## As-site-doped GaAs (F-43m) with 6.9×10²⁰ Si atoms per cm³ (3.12% of that sublattice), neutral dopants on a regular lattice, r2SCAN cell of the dopant-free crystal, SOC off
TASK on r2SCAN geometries results
remark: the same calculation in HSE06 missed its lab check
rise of the absorption edge (undoped host with as many holes in rigid bands): 0.421 eV
optical effective mass (undoped host with as many holes in rigid bands): 0.400 m_e
unscreened plasma energy (undoped host with as many holes in rigid bands): 1.54 eV

## GaAs (F-43m) with S on 6.25% of the As sites (1.4×10²¹ cm⁻³), periodic array of neutral dopants, at the undoped r2SCAN lattice, no spin-orbit coupling
TASK on r2SCAN geometries results
remark: the same calculation in HSE06 missed its lab check
rise of the absorption edge (undoped host with as many electrons in rigid bands): 0.910 eV
optical effective mass (undoped host with as many electrons in rigid bands): 0.239 m_e
unscreened plasma energy (undoped host with as many electrons in rigid bands): 2.82 eV

## In-site-doped InAs (F-43m) with 2.8×10²⁰ Cd atoms per cm³ (1.56% of that sublattice), ordered neutral dopants, r2SCAN+rVV10 lattice parameters of the pristine host, spin-orbit coupling neglected
LAK on r2SCAN geometries results
remark: the same calculation in HSE06 missed its lab check
rise of the absorption edge (undoped host with as many holes in rigid bands): 0.239 eV
optical effective mass (undoped host with as many holes in rigid bands): 0.482 m_e
unscreened plasma energy (undoped host with as many holes in rigid bands): 0.891 eV

## β-Ga2O3 (C2/m) with Ge on 2.5% of the Ga sites (9.5×10²⁰ cm⁻³), periodic array of neutral dopants, site beside 4 O, at the undoped r2SCAN lattice, site symmetry m, no spin-orbit coupling
TASK on r2SCAN geometries results
remark: the same calculation in HSE06 missed its lab check; another form is close in energy, and other methods may prefer it
rise of the absorption edge (undoped host with as many electrons in rigid bands): 0.982 eV
optical effective mass (undoped host with as many electrons in rigid bands): 0.438 m_e
unscreened plasma energy (undoped host with as many electrons in rigid bands): 1.73 eV

## Ia-3 phase of In2O3 with germanium incorporated at 3.12% of its indium sites (9.5×10²⁰ dopants per cm³), charge-neutral periodic doping, site bonded to 6 oxygen atoms, cell fixed to the undoped r2SCAN lattice, dopant site symmetry -3, no spin-orbit interaction
HSE06 on r2SCAN geometries results
remark: this method missed its lab check; another form is close in energy, and other methods may prefer it
rise of the absorption edge (undoped host with as many electrons in rigid bands): 1.213 eV
optical effective mass (undoped host with as many electrons in rigid bands): 0.375 m_e
unscreened plasma energy (undoped host with as many electrons in rigid bands): 1.87 eV

## In2O3 (Ia-3) with F on 2.08% of the O sites (9.5×10²⁰ cm⁻³), periodic array of neutral dopants, at the undoped r2SCAN lattice, no spin-orbit coupling
LAK on r2SCAN geometries results
remark: the same calculation in HSE06 missed its lab check
rise of the absorption edge (undoped host with as many electrons in rigid bands): 1.184 eV
optical effective mass (undoped host with as many electrons in rigid bands): 0.392 m_e
unscreened plasma energy (undoped host with as many electrons in rigid bands): 1.83 eV

## Fd-3m Ge with [Tl_Ge] = 1.4×10²¹ cm⁻³ (3.12% of lattice sites), periodic dopants in the neutral charge state, undoped r2SCAN lattice vectors, spin-orbit effects omitted, bottom of the conduction band taken at L
TASK on r2SCAN geometries results
remark: the same calculation in HSE06 missed its lab check
rise of the absorption edge (undoped host with as many holes in jellium): 0.988 eV
optical effective mass (undoped host with as many holes in jellium): 0.299 m_e
unscreened plasma energy (undoped host with as many holes in jellium): 2.51 eV

## P63mc phase of GaN incorporating 2.7×10²¹ Mg atoms per cm³ in place of 6.25% of its Ga atoms, neutral dopants on a regular lattice, r2SCAN cell of the dopant-free crystal, SOC off
LAK on r2SCAN geometries results
remark: the same calculation in HSE06 missed its lab check
rise of the absorption edge (undoped host with as many holes in rigid bands): 0.480 eV
optical effective mass (undoped host with as many holes in rigid bands): 1.45 m_e
unscreened plasma energy (undoped host with as many holes in rigid bands): 1.61 eV

## Ge (Fd-3m) with In on 3.12% of the Ge sites (1.4×10²¹ cm⁻³), periodic array of neutral dopants, at the undoped r2SCAN lattice, no spin-orbit coupling, conduction band edge taken at L
LAK on r2SCAN geometries results
remark: the same calculation in HSE06 missed its lab check
rise of the absorption edge: 0.720 eV
optical effective mass of the holes: 0.329 m_e
unscreened plasma energy: 2.39 eV

## Ge (Fd-3m) with Al on 0.781% of the Ge sites (3.4×10²⁰ cm⁻³), periodic array of neutral dopants, at the undoped r2SCAN lattice, no spin-orbit coupling, conduction band edge taken at L
TASK on r2SCAN geometries results
remark: the same calculation in HSE06 missed its lab check
rise of the absorption edge (undoped host with as many holes in jellium): 0.454 eV
optical effective mass (undoped host with as many holes in jellium): 0.250 m_e
unscreened plasma energy (undoped host with as many holes in jellium): 1.37 eV

## GaN (P63mc) with Se on 1.39% of the N sites (6.1×10²⁰ cm⁻³), periodic array of neutral dopants, at the undoped r2SCAN lattice, no spin-orbit coupling
DFT (r2SCAN) results
remark: the same calculation in HSE06 missed its lab check
rise of the absorption edge (undoped host with as many electrons in rigid bands): 1.088 eV
optical effective mass (undoped host with as many electrons in rigid bands): 0.370 m_e
unscreened plasma energy (undoped host with as many electrons in rigid bands): 1.51 eV

## heavily Ga-doped ZnO (P6₃mc) at a doping level of 8.8×10²⁰ cm⁻³ (2.08% of Zn replaced), neutral dopants on a regular lattice, r2SCAN cell of the dopant-free crystal, SOC off
HSE06 on r2SCAN geometries results
remark: this method missed its lab check
rise of the absorption edge (undoped host with as many electrons in rigid bands): 1.134 eV
optical effective mass (undoped host with as many electrons in rigid bands): 0.419 m_e
unscreened plasma energy (undoped host with as many electrons in rigid bands): 1.70 eV

## β-Ga2O3 (C2/m) with Zr on 1.67% of the Ga sites (6.3×10²⁰ cm⁻³), periodic array of neutral dopants, site beside 6 O, at the undoped r2SCAN lattice, no spin-orbit coupling
TASK on r2SCAN geometries results
remark: the same calculation in HSE06 missed its lab check
rise of the absorption edge (undoped host with as many electrons in rigid bands): 0.781 eV
optical effective mass (undoped host with as many electrons in rigid bands): 0.406 m_e
unscreened plasma energy (undoped host with as many electrons in rigid bands): 1.47 eV

## SnO2:W (P42/mnm, 4.17% of the Sn sublattice, [W] = 1.1×10²¹ cm⁻³), neutral dopants on a regular lattice, r2SCAN cell of the dopant-free crystal, SOC off
DFT (r2SCAN) results
remark: the same calculation in HSE06 missed its lab check; dopant states pin the Fermi level, so the carrier count is an estimate
rise of the absorption edge (undoped host with as many electrons in rigid bands): 1.279 eV
optical effective mass (undoped host with as many electrons in rigid bands): 0.377 m_e
unscreened plasma energy (undoped host with as many electrons in rigid bands): 1.78 eV

## crystalline GaAs (F-43m) containing 6.25 Ge_Ga impurities per hundred Ga sites (1.4×10²¹ cm⁻³), neutral dopants on a regular lattice, r2SCAN cell of the dopant-free crystal, SOC off
HSE06 on r2SCAN geometries results
remark: this method missed its lab check
rise of the absorption edge (undoped host with as many electrons in rigid bands): 0.907 eV
optical effective mass (undoped host with as many electrons in rigid bands): 0.235 m_e
unscreened plasma energy (undoped host with as many electrons in rigid bands): 2.84 eV

## P-site-doped InP (F-43m) with 3.1×10²⁰ C atoms per cm³ (1.56% of that sublattice), ordered neutral dopants, r2SCAN+rVV10 lattice parameters of the pristine host, spin-orbit coupling neglected
TASK on r2SCAN geometries results
remark: the same calculation in HSE06 missed its lab check
rise of the absorption edge: 0.127 eV
optical effective mass of the holes: 0.497 m_e
unscreened plasma energy: 0.923 eV